HSE06 ΔSCF on r²SCAN geometries run on glassy InGaZnO4, In atom (with a share of the trapped electrons; neighbours O at 2.19, 2.45 and 2.45 Å; nearest metal Ga at 2.81 Å; 2.55 Å from the defect) at an O vacancy holding one H (charge -1; as H on metal; the missing O was bonded to 1 Ga and 2 Zn; nearest metals Ga at 1.8 Å, Zn at 2.1 Å, In at 2.5 Å, Zn at 3.0 Å and Zn at 3.4 Å) (remark: not checked against measurements; a learned potential made the glass; metals trap two of the electrons, and in HSE06 such forms are almost never as stable as charge +1; includes a lasting rearrangement of the glass; without the cell's charged background, about 0.2 eV higher per unit of positive charge) finished: In 3d core-level binding energy shift relative to the In average in the defect-free film = 0.42 eV